Computed values

According to r2SCAN, AgMoTeO6 (space group P-31c) has an elastic constant (C11) of 214 GPa, an elastic constant (C12) of 151 GPa, an elastic constant (C13) of 29.7 GPa, an elastic constant (C33) of 62.5 GPa, an elastic constant (C44) of 8.7 GPa and an elastic constant (C15) of -0.1 GPa. At the r2SCAN level, CdP2O6 (space group No. 15) shows an elastic constant (C46) of -8.0 GPa. According to r2SCAN, KLi3GeO4 (space group No. 2) has an elastic constant (C45) of 0.0 GPa, an elastic constant (C46) of -3.1 GPa and an elastic constant (C56) of -1.7 GPa. According to r2SCAN, Y4Ni10Ga21 (space group C2/m) has an elastic constant (C11) of 200 GPa, an elastic constant (C12) of 62.0 GPa, an elastic constant (C13) of 64.6 GPa, an elastic constant (C22) of 214 GPa, an elastic constant (C23) of 101 GPa and an elastic constant (C33) of 192 GPa. According to r2SCAN, SrMg6Zn3 (space group P21/m) has an elastic constant (C11) of 70.0 GPa, an elastic constant (C12) of 27.4 GPa, an elastic constant (C13) of 23.6 GPa, an elastic constant (C22) of 86.0 GPa, an elastic constant (C23) of 24.0 GPa and an elastic constant (C33) of 68.1 GPa. According to r2SCAN, Sr3PdIn3Ge2 (space group No. 189) has an elastic constant (C11) of 85.8 GPa, an elastic constant (C12) of 27.2 GPa, an elastic constant (C13) of 36.3 GPa, an elastic constant (C33) of 93.6 GPa and an elastic constant (C44) of 45.4 GPa. According to r2SCAN, CaPtInGa (space group No. 12) has an elastic constant (C11) of 97.8 GPa, an elastic constant (C12) of 54.2 GPa, an elastic constant (C13) of 39.3 GPa, an elastic constant (C22) of 139 GPa, an elastic constant (C23) of 78.8 GPa and an elastic constant (C33) of 104 GPa. According to r2SCAN, HfCrB4 (space group Cmmm) has an elastic constant (C44) of 224 GPa, an elastic constant (C55) of 220 GPa and an elastic constant (C66) of 225 GPa. According to r2SCAN, LiPr2OsO6 (space group P21/c) has an elastic constant (C11) of 204 GPa, an elastic constant (C12) of 88.1 GPa, an elastic constant (C13) of 88.1 GPa, an elastic constant (C22) of 133 GPa, an elastic constant (C23) of 88.4 GPa and an elastic constant (C33) of 210 GPa. According to r2SCAN, Na5ErMo4O16 (space group No. 88) has an elastic constant (C11) of 96.3 GPa, an elastic constant (C12) of 35.6 GPa, an elastic constant (C13) of 41.6 GPa, an elastic constant (C33) of 86.2 GPa, an elastic constant (C44) of 24.8 GPa and an elastic constant (C66) of 22.8 GPa. According to r2SCAN, Sc2Ti2Sb2N (space group No. 139) has an elastic constant (C11) of 182 GPa, an elastic constant (C12) of 61.5 GPa, an elastic constant (C13) of 52.3 GPa, an elastic constant (C33) of 221 GPa, an elastic constant (C44) of 37.0 GPa and an elastic constant (C66) of 67.2 GPa. At the r2SCAN level, ordered V3In0.5Al0.5 (space group No. 200) shows an elastic constant (C11) of 191 GPa, an elastic constant (C12) of 80.5 GPa and an elastic constant (C44) of 49.8 GPa. At the r2SCAN level, AgAuSe (space group No. 12) shows an elastic constant (C44) of 21.6 GPa, an elastic constant (C55) of 16.8 GPa, an elastic constant (C66) of 11.1 GPa, an elastic constant (C15) of -4.6 GPa, an elastic constant (C25) of -7.6 GPa and an elastic constant (C35) of -6.6 GPa. At the r2SCAN level, CaPtO3 (space group No. 182) shows an elastic constant (C11) of 135 GPa, an elastic constant (C12) of 73.7 GPa, an elastic constant (C13) of 69.5 GPa, an elastic constant (C33) of 345 GPa and an elastic constant (C44) of 47.4 GPa. According to r2SCAN, K2FeC4O4 (space group No. 70) has an elastic constant (C11) of 45.5 GPa, an elastic constant (C12) of 22.2 GPa, an elastic constant (C13) of 20.6 GPa, an elastic constant (C22) of 29.3 GPa, an elastic constant (C23) of 15.8 GPa and an elastic constant (C33) of 27.5 GPa. At the r2SCAN+U level, YMnAlO5 (space group No. 55) shows an elastic constant (C11) of 268 GPa, an elastic constant (C12) of 119 GPa, an elastic constant (C13) of 133 GPa, an elastic constant (C22) of 415 GPa, an elastic constant (C23) of 104 GPa and an elastic constant (C33) of 395 GPa.